- WMoGe$_2$Si$_2$ (Cmmm), (100) facet, 7.0 Å film: r2SCAN meta-GGA calculated band gap 0.00 eV
- MgCl$_2$ (P4$_2$/mnm), Te substitutional on Cl, under -1% of biaxial strain in the (001) plane, 1 in 16: r2SCAN meta-GGA calculated widest gap near the Fermi level 2.700 eV, calculated gap between filled and empty levels 1.346 eV [experiment: undoped MgCl2 (R-3m): band gap = 9.2 eV]
- Ge$_3$Sb$_6$Se$_2$STe$_9$, atomically thin sheet: DFT (PBE) (remark: doubtful) ionization potential 4.90 eV
- In$_3$GaTe$_4$ (I422): r2SCAN meta-GGA (remark: doubtful: the cell and its end members may not have kept one structure) energy of mixing from InTe and GaTe in the I4/mcm structure 31.31 meV/atom
- KO$_3$Cl (Pnma), (100) facet, 13.8 Å film: DFT (PBEsol) (remark: doubtful: it includes the strain energy of another functional's geometry) surface energy 0.09 J/m²
- rock-salt LaSb (Fm-3m), (110) surface, 4.6 Å film: r2SCAN meta-GGA (remark: doubtful: it includes the strain energy of another functional's geometry) surface energy 0.87 J/m²
- NiPS$_3$ (C2/m), Bi substitutional on S (site 1 of 2), 1 in 18: PBE+D3(BJ) calculated widest gap near the Fermi level 0.224 eV, calculated gap between filled and empty levels 0.000 eV [experiment: undoped NiPS3 (monoclinic, C2/m): optical gap = 1.6 eV]
- PtPdNi$_2$ (Pmmm), (110) facet, 6.5 Å film: DFT (PBE) density of states within about 0.2 eV of the Fermi level 1.652 states/eV per atom, spin polarisation near the Fermi level -69.42 %, largest spin moment on one atom 0.946 μB
- GeBiSbTe4 (R3m), two-dimensional crystal, 2-layer: DFT-LDA (remark: doubtful: it includes the strain energy of another functional's geometry) cleavage energy 0.28 J/m²
- ilmenite-type MnGeO$_3$, Sn substitutional on Ge, 1 in 8: WC (remark: doubtful: it includes the strain energy of another functional's geometry) substitution energy 0.48 eV
- wurtzite InN (P6$_3$mc), (10$\bar{1}$0) facet, 12.4 Å film: HSE06 hybrid DFT electron affinity 4.85 eV [experiment: InN (P63mc): electron affinity = 5.8 eV (approximate value)]
- Ga$_5$AlN$_6$ (Cm), neutral Ga vacancy (site 4 of 5), 36-atom cell: DFT (PBEsol) largest spin moment on one atom 0.441 μB
- Cd$_3$SeTe$_2$ (Imm2), (010) facet, 13.8 Å film: DFT (PBE) electron affinity 4.29 eV
- LaPd$_2$Al$_2$ (P4/nmm), (100) facet, 8.8 Å film: DFT (PBE) (remark: doubtful: it includes the strain energy of another functional's geometry) surface energy 1.19 J/m²
- TiSn$_2$Se$_6$ (P$\bar{3}$m1), neutral Sn on the Ti site, 36-atom cell, from the pure elements: DFT-LDA (remark: doubtful: it includes the strain energy of another functional's geometry) defect formation energy 2.12 eV
- Cu3Au-type MnZn$_3$, (111) facet, 8.8 Å film: DFT-LDA (remark: not the ground state) density of states within about 0.2 eV of the Fermi level 0.542 states/eV per atom, largest spin moment on one atom 3.978 μB
- YGa4AlN6 (Cm), neutral Al interstitial, 36-atom cell, from the pure elements: r2SCAN meta-GGA defect formation energy 6.91 eV
- GaAs, (10-10) film, about 10 Å thick, with P for the outermost As: DFT-LDA ionization potential 5.40 eV
- baddeleyite-type TaNO, (001) facet, 5.2 Å film: PBE0@PBE electron affinity 3.74 eV
- GaAl$_4$As$_5$ (Cm), Si substitutional on As (next to 3 Al and 1 Ga), 1 in 15: DFT (PBEsol) lattice constant a 6.953 Å, lattice constant b 20.14 Å, lattice constant c 4.014 Å, mean distance from the doped site to its 4 nearest neighbours 2.422 Å, change in volume per atom 0.064 %
- KFeSe$_2$ (C2/c), (001) facet, 7.8 Å film: PET-OMat-S (machine-learned potential) (remark: not the ground state) surface energy 0.36 J/m²
- Hf$_4$Se$_3$S$_5$ (Cm): r2SCAN+rVV10 (remark: doubtful: it includes the strain energy of another functional's geometry) energy of formation -1.75 eV per atom
- SiO2, (0001) film, about 7 Å thick, with Se for the outermost O: DFT (PBEsol) electron affinity 4.15 eV
- MoCoSi (F-43m), (110) surface, 7.8 Å film: r2SCAN meta-GGA largest spin moment on one atom 0.000 μB
- CoNiGeSi (P2$_1$), (001) facet, 13.8 Å film: DFT (PBE) mean distance to the nearest neighbour 2.343 Å, distance between the film's outermost nuclei 12.70 Å, shortest distance between two atoms 2.253 Å
- MnNiF$_4$ (Cmmm), neutral Mn vacancy, 24-atom cell: revPBE net spin moment of the cell 5 μB, largest spin moment on one atom 4.416 μB
- IrPtSi2 (Pmn21): DFT (PBEsol) lattice constant a 3.537 Å, lattice constant b 5.421 Å, lattice constant c 6.018 Å, density 12.77 g/cm³, mean distance to the nearest neighbour 2.400 Å, shortest distance between two atoms 2.399 Å
- MgSiO3 (R3c), (11-20) surface, 9.7 Å film: PBEsol+D3(BJ) calculated band gap 3.54 eV [experiment: bulk MgSiO3 (enstatite, Pbca): band gap = 8.8 eV (300 K, normal-incidence specular reflectance)]
- W$_2$SSe$_3$ (P3m1), neutral S on the Se site (site 3 of 3), 24-atom cell: GFN1-xTB (tight binding) calculated widest gap near the Fermi level 1.450 eV, calculated gap between filled and empty levels 1.450 eV
- NiAg, thin (110)-oriented layer, about 8 Å thick, with Li for the outermost Ag: DFT (PBEsol) mean distance to the nearest neighbour 2.475 Å, height between the outermost atoms 7.202 Å, distance from a replaced site to the nearest atom of the rest of the film 2.514 Å
- InGa5P3Sb2As (Pm): PET-OMat-S (machine-learned potential) energy of formation -0.25 eV per atom
- CdSe (Fm-3m), (001) surface, 17.2 Å film: DFT (PBEsol) (remark: doubtful: it includes the strain energy of another functional's geometry) surface energy 0.35 J/m²